First-principles data

When the (In_Ga + Fᵢ) complex in GaN (gallium mononitride) (charge -1, Cs symmetry, local vibrational mode: the 2nd highest of 7 found about its light atoms, mostly of atoms other than the defect's F) is calculated with r2SCAN (remark: further local modes may be missing), the Δω_harm (¹⁴N → ¹⁵N at an N site 2.33 Å from the defect F) is -19.9 1/cm.